First-principles data

HISS gives an oxygen vacancy defect adjacent to fluorine incorporated on the oxygen sublattice in m-HfO2 (4-fold Hf-coordinated O site (mean distance 2.20 Å) and 3-fold Hf-coordinated O site (mean distance 2.08 Å), total magnetic moment 0 μB for q = -1 and 1 μB for q = -2) a total mass-weighted distortion ΔQ (-1/-2) of 2.65 amu^½ Å and a largest atomic displacement between the -1 and -2 charge states of 0.17 Å.